Calculated properties

Within HSE12s, orthorhombic IrGe2 (Pnnm) is found to have a lowest zone-center optical phonon frequency (negative if imaginary) of 69.14 cm^-1.
rhombohedral ordered Hg0.2Zn0.8Te (R3m) (pressurized to 2 GPa) was studied in PET-OMat-S (machine-learned potential) (remark: without LO-TO splitting), where its highest-frequency Γ mode without LO–TO splitting equals 195 cm^-1.
Within PBEsol, trigonal PdCuSb2 (P-3m1) (lattice fixed to that of PdAuSb2) is found to have a room-temperature resistivity of 17.9 μΩ·cm.
Within rVV10, monoclinic Te4O4SeS3 (Cm) is found to have an enthalpy of formation of -0.53 eV per atom.